{"formula": "In-Ga-Zn oxide (amorphous, 2:1:2 metal atomic ratio)", "case": "Zn atom (bonded to 5 O; 3.66 Å from the defect) at an O vacancy holding two H (charge 0; as two H on metals; the missing O was bonded to 2 In, 1 Ga and 1 Zn; nearest metals Zn at 1.9 Å, In at 2.2 Å, Ga at 2.3 Å, In at 2.6 Å and Zn at 3.1 Å)", "xc": "r2SCAN meta-GGA", "remark": "such values missed their lab check; a learned potential made the glass; includes a lasting rearrangement of the glass", "⁶⁷Zn C_Q [MHz]": 20.4, "quadrupolar asymmetry parameter ηQ": 0.46}
{"formula": "cleavage of hydrogen from surface-bound CH3CHCHC, with CH2CHCHC and H both staying adsorbed, on RuAl(100) terminated by aluminum", "xc": "rev-vdW-DF2", "remark": "this method missed its lab check; the barrier may be too low, as DFT didn't follow the whole path", "activation energy (Ea) relative to the adsorbed reactant state [eV]": 1.27}
{"formula": "MoF6 on AlN(0001), top Al atoms three-quarters NH2-terminated and one-quarter NH3-terminated", "case": "molecular adsorbate, areal density 1.00 nm⁻²", "xc": "r2SCAN+rVV10", "remark": "not checked against measurements; the gap nearly closes, so it's sensitive to the cell and method; the slab has an unscreened polarization field", "adsorption energy, defined as E(adsorbate/surface) − E(surface) − E(free adsorbate) [eV]": -0.55}
{"formula": "hydroxylated anatase TiO2(001) slab with 4.7 terminally bound OH per nm² of surface", "case": "Ti atom (in C6H15O3Ti; bonded to 3 O, and to 2 O of the surface) of the adsorbed product of the step O-Ti(OiPr)3* + H2O → O-Ti(OH)(OiPr)2* + iPrOH (earlier: Ti(OiPr)4 binds at O-H and loses OiPr as iPrOH), 0.78 nm⁻² coverage", "xc": "PBEsol ΔSCF on r2SCAN+rVV10 geometries", "remark": "its lab check passed, but had no case like this; the real surface's full reconstruction is left out; its calibration, in a metal, may not carry over; the product may have lower forms; less sure for a transition metal in a compound", "BE(Ti 2p3/2) relative to E_vac of the surface prior to adsorption (single-line experimental calibration) [eV]": 462.64}